GGA-PBEsol predicts that the band of the bend of OH bonded to Si (mixed with the motion of the slab's own bonds; the 3rd highest in wavenumber of 3 such; one mode per cell) at the reacting site before the step O-H* + O-Hf(OH)3* → (O)2Hf(OH)2* + H2O (earlier: HfCl4 binds at O-H and loses Cl as HCl, then H2O replaces the grafted group's Cl with OH, releasing HCl (three times)) on SiO2 (amorphous, surface OH: 4.1 nm⁻²) (cell covering 1.5 square nanometres) (remark: not checked against measurements; one small patch, and a learned potential made the glass) has an infrared intensity (per cell, field normal to the surface) of 52 km/mol.